DFT results

When SnAl₄Ga₃Sr₂ in #115 is calculated with r2SCAN, the N(EF) is 0.22 per eV per atom.
When YCoNi in Imma is calculated with r2SCAN, the cell volume per atom is 15 Å3/atom.
We ran r2SCAN+rVV10 on BiLa₄Sb₂N₂ in #12 and found that its cell volume per atom is 28 Å3/atom.
We ran r2SCAN on NiFe₄Ti₅ in #123 and found that its elastic constant C11 is 230 GPa, its elastic constant C12 is 51.3 GPa, its elastic constant C13 is 75.9 GPa, its elastic constant C33 is 268 GPa, its elastic constant C44 is 70.6 GPa and its elastic constant C66 is 67.4 GPa.
We ran r2SCAN on Sc2RuSi2 in C2/m and found that its elastic constant C44 is 71.9 GPa, its elastic constant C55 is 73.6 GPa, its elastic constant C66 is 94.5 GPa, its elastic constant C15 is -8.8 GPa, its elastic constant C25 is 0.9 GPa and its elastic constant C35 is 20.4 GPa.
When La₃Si₅ in #190 is calculated with r2SCAN, the real part of the dielectric function at 633 nm is 2.5 and the imaginary dielectric function ε2(633 nm) is 21.
We ran r2SCAN on Ga₄Pd₄La₃ in #71 and found that its imaginary part of the dielectric constant due to interband transitions at 3 eV is 7.5 and its imaginary part of the dielectric constant due to interband transitions at 5 eV is 6.9.
We ran r2SCAN on Y2Mo3Si4 in P21/c and found that its cell volume per atom is 17 Å3/atom.
We ran r2SCAN on SrRh6Si3As in P-6m2 and found that its formation energy from the elements is -0.8 eV/atom.
When ZnK₂Si in #63 is calculated with r2SCAN, the rate of change of the band gap with pressure is -49.4 meV/GPa, the calculated band gap volume deformation potential is 0.94 eV, the calculated dE_g^dir/d ln V is 1.17 eV and the bulk modulus −V(∂P/∂V) is 19.1 GPa.
We ran r2SCAN on AuSb₂Se in #47 and found that its real part of the dielectric function at 633 nm is -14 and its imaginary dielectric function ε2(633 nm) is 28.
We ran r2SCAN on AgRb₂F₆ in #139 and found that its valence-band separation Ev1 − Ev2 within the VBM spin channel is 1.09 eV.
We ran r2SCAN on Mo₄GaTe₄Se₄ in #216 and found that its hole effective density of states (Nv) at room temperature is 9.3e+19 cm^-3, its valence-band separation Ev1 − Ev2 within the VBM spin channel is 0.00 eV and its energy distance to the opposite-spin VBM is 0.07 eV.
When VCuP₂S₆ in #1 is calculated with HSE06, the calculated minimum vertical gap between the valence and conduction bands is 2.01 eV.
We ran r2SCAN on YMg5Pt2 in Immm and found that its distance between the nearest magnesium and platinum atoms is 2.68 Å and its distance between the nearest yttrium and platinum atoms is 3.01 Å.
We ran r2SCAN on Ba2Sr(BO3)2 in R-3m and found that its band gap Eg neglecting spin-orbit coupling (r2SCAN) is 4.17 eV.
When RhTb₂Si₃ in #194 is calculated with r2SCAN, the principal component of the electric field gradient at the rhodium site is 11.3 ×10²¹ V/m², the rhodium electric field gradient (EFG) asymmetry parameter is 0.00, the principal component of the electric field gradient at the silicon site is -1.93 ×10²¹ V/m² and the silicon electric field gradient (EFG) asymmetry parameter is 0.44.
We ran r2SCAN on IrZr in #63 and found that its avg. Bader charge (Zr) is 1.70 e and its avg. Bader charge (Ir) is -1.70 e.
We ran r2SCAN+rVV10 on Cr2S2BrCl in Pmm2 and found that its cell volume per atom is 21 Å3/atom.
When NpFe2Ge2 in C2/m is calculated with r2SCAN, the highest spin moment in any atom-centred sphere is 3.73 Bohr magnetons.
We ran r2SCAN+rVV10 on PHF2 in P212121 and found that its occupation n_3p per P atom is 2.1, its P 3p-band center vs. VBM (occupied states) is -4.46 eV, its occupation n_1s per H atom is 1.0, its H 1s-band center vs. VBM (occupied states) is -5.57 eV, its occupation n_2p per F atom is 5.5 and its F 2p-band center vs. VBM (occupied states) is -6.00 eV.
We ran r2SCAN on Sn₂CoTa₆ in #189 and found that its d ln μ/d ln V of the magnetic moment μ is 4.64 and its bulk modulus −V(∂P/∂V) is 187 GPa.
When ZnMnGa4Se8 in C2 is calculated with r2SCAN+rVV10 shifted to the HSE06 gap, the calculated absorption onset relative to the band gap is 0.07 eV, the direct-transition absorption onset at α = 10 × 10⁴ cm⁻¹ is 3.28 eV, the direct absorption coefficient at 589 nm is 0.00 per μm and the theoretical maximum power conversion efficiency of a 0.5 μm thick solar cell from direct absorption is 9.2 %.
When NiWHf₂ in #123 is calculated with r2SCAN, the R at λ = 450 nm is 46 %, the R at λ = 550 nm is 55 %, the R at λ = 633 nm is 57 % and the R at λ = 650 nm is 57 %.